DFT results

1. La$_4$Sn$_3$ [I$\bar{4}$3d], antimony substitutional on tin (Sb$_{\mathrm{Sn}}$), 1 in 12: r2SCAN density of states within about 0.4 eV of the Fermi energy 0.628 states/eV per atom
2. NbWMo2C2 [P21]: PBEsol density of states within about 0.4 eV of the Fermi energy 0.492 states/eV per atom
3. A15 Ti$_3$Au, chromium substitutional on gold (Cr$_{\mathrm{Au}}$), 1 in 8: PBEsol density of states within about 0.4 eV of the Fermi energy 1.209 states/eV per atom
4. Sr$_2$Zn$_3$Ga$_4$Si [P$\bar{4}$m2], neutral vacancy on the gallium sublattice (V$_{\mathrm{Ga}}$) (site 3 of 3), 30-atom cell: r2SCAN density of states within about 0.4 eV of the Fermi energy 0.299 states/eV per atom
5. NaCl-type ScS, selenium substitutional on sulfur (Se$_{\mathrm{S}}$), 12.5% Se: LAK density of states within about 0.4 eV of the Fermi energy 0.492 states/eV per atom
6. Al$_4$Zr$_2$C$_5$ [R$\bar{3}$m]: r²SCAN+SOC density of states within about 0.4 eV of the Fermi energy 0.138 states/eV per atom
7. Ta3Re3S11Cl [P1], close pair: r²SCAN+D3(BJ) (remark: doubtful: the average over energy may be far from the value at the Fermi level itself, and can even change the other way) density of states within about 0.4 eV of the Fermi energy 0.242 states/eV per atom
8. NiCu$_5$Al$_4$ [P3m1], indium substitutional on aluminum (In$_{\mathrm{Al}}$) (site 2 of 4), 25% In: PBEsol density of states within about 0.4 eV of the Fermi energy 0.522 states/eV per atom, spin polarisation in the vicinity of the Fermi level -8.50 %
9. RhAuCu$_2$ [P4/mmm], neutral rhodium antisite on the gold site (Rh$_{\mathrm{Au}}$), 32-atom cell: SG4 density of states within about 0.4 eV of the Fermi energy 1.079 states/eV per atom
10. Ca$_2$PtCuAl$_4$ [Pm]: BEEF-vdW density of states within about 0.4 eV of the Fermi energy 0.392 states/eV per atom
11. ordered Ge$_{2.5}$Si$_{4.5}$C [Pmm2], gallium substitutional on germanium (Ga$_{\mathrm{Ge}}$) (next to 1 C), 1 in 20: r2SCAN density of states within about 0.4 eV of the Fermi energy 0.075 states/eV per atom
12. Ti$_4$GaGe$_7$ [C2], aluminum substitutional on germanium (Al$_{\mathrm{Ge}}$) (site 1 of 5), 1 in 28: LDA density of states within about 0.4 eV of the Fermi energy 0.319 states/eV per atom
13. LaAu4AgGa2 [R-3m]: SOGGA11 (remark: doubtful) density of states within about 0.4 eV of the Fermi energy 0.369 states/eV per atom
14. Sb$_4$Se$_3$ [C2/m], chlorine substitutional on selenium (Cl$_{\mathrm{Se}}$) (site 3 of 3), 1 in 18: LAK density of states within about 0.4 eV of the Fermi energy 0.218 states/eV per atom
15. La2YPt4Ga3 [C222], Al substituting for Ga (8-fold site), 1 in 9: PBEsol density of states within about 0.4 eV of the Fermi energy 0.662 states/eV per atom
16. Cu3Sn [P63/mmc], W substituting for Sn, 25% W: rMS-RPBEl density of states within about 0.4 eV of the Fermi energy 0.435 states/eV per atom
17. MgMnAu2 [P4/mmm], Ag substituting for Mg, 1 in 8: vdW-DF2 density of states within about 0.4 eV of the Fermi energy 0.488 states/eV per atom, spin polarisation in the vicinity of the Fermi level -35.86 %, total magnetization of the cell 31.37 μ_B, maximum site-projected spin moment 3.740 μ_B
18. CoNiCu$_2$ [R3m], neutral copper antisite on the nickel site (Cu$_{\mathrm{Ni}}$), 36-atom cell: r2SCAN density of states within about 0.4 eV of the Fermi energy 0.685 states/eV per atom, spin polarisation in the vicinity of the Fermi level -58.91 %, total magnetization of the cell 20.74 μ_B, maximum site-projected spin moment 1.899 μ_B
19. Ti6PdIn [Pm-3], neutral Ti-on-Pd antisite, 32-atom cell: HSE06 density of states within about 0.4 eV of the Fermi energy 0.879 states/eV per atom
20. WMoC2 [Imm2], Se substituting for C (next to 4 Mo and 2 W), 1 in 16: HSE03 density of states within about 0.4 eV of the Fermi energy 0.134 states/eV per atom
21. Ge2C [I-4m2]: LAK (remark: doubtful: the average over energy may be far from the value at the Fermi level itself, and can even change the other way) density of states within about 0.4 eV of the Fermi energy 0.030 states/eV per atom
22. CaV$_4$O$_8$ [P1], neutral oxygen self-interstitial (O$_{\mathrm{i}}$), 26-atom cell: r2SCAN density of states within about 0.4 eV of the Fermi energy 0.270 states/eV per atom, spin polarisation in the vicinity of the Fermi level 97.84 %, total magnetization of the cell 10 μ_B, maximum site-projected spin moment 1.318 μ_B
23. CsMnAs [P4/nmm], neutral Cs vacancy, 24-atom cell: r2SCAN (remark: doubtful: this method may have relaxed the cell to another structure than the given one) density of states within about 0.4 eV of the Fermi energy 0.485 states/eV per atom
24. LaNi$_2$In [P6$_3$/mmc], barium substitutional on lanthanum (Ba$_{\mathrm{La}}$), 1 in 8: BEEF-vdW density of states within about 0.4 eV of the Fermi energy 0.750 states/eV per atom
25. Ti3CrCN3 [R3m], neutral N vacancy (site 2 of 3), 32-atom cell: BEEF-vdW density of states within about 0.4 eV of the Fermi energy 0.381 states/eV per atom, spin polarisation in the vicinity of the Fermi level -5.31 %, total magnetization of the cell 7.796 μ_B, maximum site-projected spin moment 2.335 μ_B
26. Sr$_2$Ag$_5$Zn$_5$ [Pmmm], zirconium substitutional on strontium (Zr$_{\mathrm{Sr}}$) (next to 10 Ag and 8 Zn), 1 in 4: r²SCAN+D3(BJ)-ATM density of states within about 0.4 eV of the Fermi energy 0.457 states/eV per atom
27. ordered PtS$_{0.25}$Se$_{1.25}$Te$_{0.5}$ [P3m1]: r²SCAN+SOC density of states within about 0.4 eV of the Fermi energy 0.293 states/eV per atom
28. Rh2AgSi [P4/mmm], Ga substituting for Si, 1 in 8: HISS density of states within about 0.4 eV of the Fermi energy 0.324 states/eV per atom
29. Ti2TaSb [P42/mmc], Hf substituting for Ta, 1 in 8: HSE03 density of states within about 0.4 eV of the Fermi energy 1.090 states/eV per atom
30. ordered Zr$_{0.5}$Ti$_{0.5}$N [I4$_1$/amd]: PBEsol density of states within about 0.4 eV of the Fermi energy 0.415 states/eV per atom
31. Ru$_9$Ir$_7$ [P3m1]: v2-sregTM density of states within about 0.4 eV of the Fermi energy 0.934 states/eV per atom
32. Mo3ReS7Te [Pm, no. 6], neutral S-site vacancy (site 6 of 7), cell size N_atoms = 24: vdW-DF-C09 density of states within about 0.4 eV of the Fermi energy 0.388 states/eV per atom, total magnetization of the cell 0.001 μ_B, maximum site-projected spin moment 0.000 μ_B